Computed values

r²SCAN on HSE06 geometries run on alpha-gallium nitride, P_N-P_N complex, charge +1, spin 1/2, about Cs symmetry, nucleus: Ga with 4 N at 1.93 to 1.95 Å, 5.04 Å from the atom with the most spin, mean of 2 alike (remark: this charge is never the stable one; the isotropic part lacks core polarization; in a test radical the isotropic part was over 25% off the all-electron value) finished: isotropic ⁶⁹Ga hyperfine coupling a = 4.62 MHz, axial ⁶⁹Ga hyperfine coupling b (A∥ = a + 2b) = 3.09 MHz
r²SCAN on HSE06 geometries run on zinc-blende GaP [F-43m], N on P's site next to Si on Ga's site, charge 0, spin 1/2, about Cs symmetry, nucleus: Ga with 1 N at 2.14 Å and 3 P at 2.39 to 2.40 Å, 3.32 Å from the atom with the most spin, mean of 2 alike (remark: probably depends on the cell's size; the isotropic part lacks core polarization; in a test radical the isotropic part was over 25% off the all-electron value) finished: isotropic ⁶⁹Ga hyperfine coupling a = 520 MHz, axial ⁶⁹Ga hyperfine coupling b (A∥ = a + 2b) = 9.34 MHz
PBEsol on HSE06 geometries run on zinc blende gallium arsenide, Co_Ga defect, charge -1, spin 3/2, about Td symmetry, nucleus: Ga with 4 As at 2.45 to 2.46 Å, 6.94 Å from the atom with the most spin, mean of 12 alike (remark: the isotropic part lacks core polarization) finished: isotropic ⁶⁹Ga hyperfine coupling a = -1.00 MHz, axial ⁶⁹Ga hyperfine coupling b (A∥ = a + 2b) = 0.05 MHz
r²SCAN on HSE06 geometries run on rutile germania, Ga_Ge defect, charge 0, spin 1/2, about Cs symmetry, nucleus: Ga with 6 O at 1.88 to 2.06 Å, part of the defect, 2.06 Å from the atom with the most spin (remark: the isotropic part lacks core polarization; in a test radical the isotropic part was over 25% off the all-electron value) finished: isotropic ⁶⁹Ga hyperfine coupling a = -34.3 MHz, axial ⁶⁹Ga hyperfine coupling b (A∥ = a + 2b) = -0.57 MHz
HSE run on IGZO [P2/m, monoclinic], Zn_Ga-Hf_In complex, Ga and Zn ordered in rows, charge +1, spin 1/2, on the In site with 6 O at a mean 2.19 Å, about Cs symmetry, nucleus: Ga with 5 O at 1.88 to 1.99 Å, 1.94 Å from the atom with the most spin (remark: the isotropic part lacks core polarization) finished: isotropic ⁶⁹Ga hyperfine coupling a = -67.4 MHz, axial ⁶⁹Ga hyperfine coupling b (A∥ = a + 2b) = 1.10 MHz
HSE run on monoclinic gallium(III) oxide, N_O-Ca_Ga complex, charge +3, spin 1/2, on the O site with 3 Ga at a mean 1.91 Å and the Ga site with 6 O at a mean 2.00 Å, about C1 symmetry, nucleus: Ga with 3 O at 1.78 to 1.79 Å and 1 N at 2.24 Å, 2.24 Å from the atom with the most spin (remark: the isotropic part lacks core polarization) finished: isotropic ⁶⁹Ga hyperfine coupling a = -26.5 MHz, axial ⁶⁹Ga hyperfine coupling b (A∥ = a + 2b) = 3.20 MHz
HSE run on HZO [Pc, monoclinic], Ga_Hf-Al_Zr complex, polar orthorhombic phase, Hf and Zr in alternate (001) planes, charge -1, spin 1/2, about C1 symmetry, nucleus: Ga with 5 O at 1.92 to 2.12 Å, part of the defect, 2.31 Å from the atom with the most spin (remark: this charge is never the stable one; the isotropic part lacks core polarization) finished: isotropic ⁶⁹Ga hyperfine coupling a = -22.3 MHz, axial ⁶⁹Ga hyperfine coupling b (A∥ = a + 2b) = -0.25 MHz